r2SCAN+rVV10 run on Mg2CdZnS4 [I-42m] finished: bulk modulus = 66 GPa
DFT (r2SCAN) run on HfPtGa [Pnma] finished: bulk modulus = 173 GPa
DFT (r2SCAN) run on MgPd8Sn2 [Immm] finished: bulk modulus = 140 GPa
r2SCAN+rVV10 run on Hg2SnSiAs4 [I-4] finished: bulk modulus = 64 GPa
DFT (r2SCAN) run on CoV2Se4 [C2/m] finished: bulk modulus = 71 GPa
r2SCAN+rVV10 run on MgAl2Se4 [I-4] finished: bulk modulus = 40 GPa
r2SCAN+rVV10 run on SiSe (silicon monoselenide) [Cmc21] finished: bulk modulus = 30 GPa
r2SCAN+U run on trirutile iron(III) tellurate finished: bulk modulus = 203 GPa